Computed values

r²SCAN predicts that the (015) surface of Mo2BeB (Amm2) has a surface energy of 3.6 J/m2.

r²SCAN predicts that the (10-2) surface of SrGaTaO5 (C2/c) has a surface energy of 1.1 J/m2.

r²SCAN predicts that the (001) Mg10BaLi2 surface (Fmmm) has a surface energy of 0.7 J/m2.

r²SCAN predicts that the (021) C49 hafnium disilicide surface has a surface energy of 1.4 J/m2.

r²SCAN predicts that the (120) Cu2AgSbS4 surface (Pmn21) has a surface energy of 0.3 J/m2.

r²SCAN gives the (20-21) Zn3Ag2Sm surface (P6/mmm) a surface energy of 1.2 J/m2.

r²SCAN gives the (0001) surface of Ta7Fe6 (R-3m) a surface energy of 2.8 J/m2.

r²SCAN gives the (010) surface of Mg2Co5B4 (Fmmm) a surface energy of 2.0 J/m2.

r²SCAN predicts that the (103) Zn2AgBO4 surface (I-42m) has a surface energy of 0.9 J/m2.

r²SCAN predicts that the (01-15) Sc3Cu3Te8 surface (R-3m) (remark: perhaps lowered by a distortion) has a surface energy of 0.3 J/m2.

r²SCAN gives the (121) Ba2H2O surface (Ibam) a surface energy of 0.3 J/m2.

r²SCAN gives the (110) ordered Ba0.75Sr0.25O surface (Pm-3m) a surface energy of 0.6 J/m2.

r²SCAN predicts that the (100) GeSiS3 surface (P21/c) has a surface energy of 0.0 J/m2.

r2SCAN+rVV10 predicts that the (010) surface of Ba3Pb2(BO3)3Cl (C2221) has a surface energy of 0.7 J/m2.

r²SCAN gives the (130) surface of clinopyroxene MgGeO3 (C2/c) a surface energy of 1.1 J/m2.

r2SCAN+rVV10 predicts that the (103) Zn2CdMgTe4 surface (I-4) has a surface energy of 0.6 J/m2.

r²SCAN predicts that the (21-31) surface of Ca3Al3NbSi2O14 (P321) has a surface energy of 1.4 J/m2.

r2SCAN+rVV10 predicts that the (102) surface of HgIn2Se4 (I-4) has a surface energy of 0.6 J/m2.

r2SCAN+rVV10 gives the (01-15) Ge3Te4 surface (R-3m) a surface energy of 0.4 J/m2.

r²SCAN predicts that the (102) GaCo2Fe8 surface (C2/m) has a surface energy of 2.4 J/m2.

r2SCAN+rVV10 predicts that the (010) FeBaF4 surface (Cmc21) has a surface energy of 0.5 J/m2.

r2SCAN+rVV10 gives the (22-1) surface of Tl8S3Cl2 (C2/m) (remark: perhaps lowered by a distortion) a surface energy of 0.3 J/m2.

r²SCAN gives the (10-17) surface of La2SnTe (R-3m) a surface energy of 0.7 J/m2.

r2SCAN+rVV10 predicts that the (001) surface of Mo5Cr11 (Pm) has a surface energy of 2.9 J/m2.